formula & space group & system & functional & remark & result \\
\hline
monoclinic ZrO2 & P21/c & C on O's site next to Mg on Zr's site, charge +2, at a 3-fold site of O, C1 symmetry, local vibrational mode: the 3rd highest of 3 & PBEsol at r2SCAN's lattice & its lab check passed, but had no case like this; may lie within the host's longitudinal optical band & harmonic wavenumber 797 cm-1 \\
surface reaction RuF_ad → Ru_ad + F_ad on I/Ru(0001) (I precoverage 5.9 atoms nm⁻²) & - & in-plane cell area 1.02 nm² & RPBE//rev-vdW-DF2 & this method puts whole depositions too far uphill & reaction energy (each species adsorbed separately) -0.04 eV \\
amorphous InGaO_x (In/Ga = 1/5) & - & Ga atom (neighbours O at 1.88, 1.88, 1.96 and 2.00 Å; nearest metal In at 3.00 Å; 2.04 Å from the defect) at an O vacancy (charge +1; the missing O was bonded to 1 In and 2 Ga; nearest metals In at 2.0 Å, Ga at 2.0 Å, Ga at 3.1 Å, Ga at 3.1 Å and Ga at 3.5 Å) & LAK on r2SCAN geometries & a learned potential made the glass; this form is never the stable one in HSE06 & net s spin on the atom (in its PAW sphere) 0.051 electrons; net p spin on the atom (in its PAW sphere) 0.054 electrons; net d spin on the atom (in its PAW sphere) 0.011 electrons \\
gaseous AlHEt2 & - & name: diethylhydridoaluminium & PBE0-D3(BJ)//ωB97X-D3(BJ) & - & vertical ionization energy 8.96 eV; adiabatic ionization energy 8.34 eV \\